Calculated properties

Compound; Space group; Case; Method; Remark; CBM depth below vacuum [eV]
thallium terbium selenide TlTbSe2; R-3m; (0001)-oriented surface, top layer a half layer of Tl, then Se, from the bulk band edges; HSE06; 4f levels left out; 2.05
β-SiB3 (0 1 0) surface; -; top layer a half layer of Si, then Si, from the bulk band edges; HSE06; -; 3.88
Ca4PtO6; R-3c; (10-11) surface, ending in Ca over O, from the bulk band edges; r2SCAN; -; 1.45
bismuth tantalum oxide Bi4Ta2O11; P-1; (0 1 0)-oriented surface, top layer BiO, then O, from the bulk band edges; r2SCAN; -; 2.42
InGa3Sb4; P-43m; (100) surface, ending in half a plane of Ga over 2 Sb, from the bulk band edges; r2SCAN+rVV10; -; 4.30
ordered ZnSn0.5Ge0.5As2 (0 0 1) surface; I-4; top layer a half layer of As, then ZnSn, from the bulk band edges; HSE06; -; 4.35
silver scandium sulfide AgScS2; P-3m1; (10-11)-oriented surface, top layer a half layer of Ag, then S, from the bulk band edges; r2SCAN; -; 4.42
hexagonal elpasolite Cs2NaAlF6 (10-11) surface; -; top layer 2.5 F (out of 3 F), then Cs, from the bulk band edges; r2SCAN; -; -0.21